Simulation summary

1. HfZr2Pt3Ga3 (Amm2): LDA (remark: doubtful: it includes the strain energy of another functional's geometry) ΔE_f -1.0 eV per atom
2. LaSc2Ga2 (I4/mmm): HSE06 ΔE_f -0.6 eV per atom
3. NbIr (P21/m): PET-OMAD-S (machine-learned potential) ΔE_f -0.5 eV per atom
4. V4ZnInN2 (P-6m2): r²SCAN ΔE_f -0.7 eV per atom
5. Zr2Si2TeSe (P4mm): PET-MAD-S 1.6 (machine-learned potential) ΔE_f -1.0 eV per atom
6. HfCoGe2 (P4/nmm): mBEEF ΔE_f -0.5 eV per atom
7. ThCr2Si2-type BaRu2As2 (I4/mmm): HSE06 (remark: doubtful: it includes the strain energy of another functional's geometry) ΔE_f -0.9 eV per atom
8. ZrNiSi (I4/mmm): r²SCAN ΔE_f -0.9 eV per atom
9. In5NAs3Sb (R3m): optB88-vdW (remark: doubtful: it includes the strain energy of another functional's geometry) ΔE_f 0.0 eV per atom
10. Mg3Sc2Rh (P4/mmm): PBEsol ΔE_f -0.4 eV per atom
11. GdScCu2O2Te2 (P4mm): HSE06 ΔE_f -1.9 eV per atom
12. Ce6IrO12 (R-3): HSE06 (remark: doubtful: it includes the strain energy of another functional's geometry) ΔE_f -3.3 eV per atom
13. In5Ga2P3Sb4 (R3m): r²SCAN ΔE_f -0.2 eV per atom
14. BaCuP (I4_1md): r²SCAN ΔE_f -0.8 eV per atom
15. Ba2MgCu (R3m): PBEsol ΔE_f 0.0 eV per atom
16. NaAlS2 (C2/c): PBEsol ΔE_f -1.2 eV per atom
17. In4BN2Sb3 (R3m): LDA ΔE_f 0.1 eV per atom
18. Rb3YI6 (R-3): PET-MAD-S 1.6 (machine-learned potential) ΔE_f -1.8 eV per atom
19. HfRuPdGa (I-4m2): LDA ΔE_f -0.7 eV per atom
20. Na2Ni2PdSe4 (C2/m): PBEsol ΔE_f -0.5 eV per atom
21. HfTiTa4 (F-43m): HSE06 ΔE_f 0.2 eV per atom
22. Al3Y2GaN6 (P-6m2): RPA@r²SCAN ΔE_f -1.1 eV per atom
23. ZrTiS4Br4 (C2): MACE-MPA-0+D3(BJ) (machine-learned potential) ΔE_f -1.3 eV per atom
24. Sr2AuP (R3m): AM05 (remark: doubtful: it includes the strain energy of another functional's geometry) ΔE_f -0.8 eV per atom